AlGa₄N₅ in No. 82 was studied in DFT-PBEsol, where its εs equals 10.0. Within DFT-PBEsol, Ba₂F₆Zn in No. 164 is found to have an εs of 16.2. CdCs₂S₂ in No. 72 (-0.8% biaxial strain in the (010) plane) was studied in DFT-r2SCAN, where its εs equals 8.6. Within DFT-r2SCAN, MgSSeZn in No. 1 (-1.2% biaxial strain in the (001) plane) is found to have an εs of 9.0.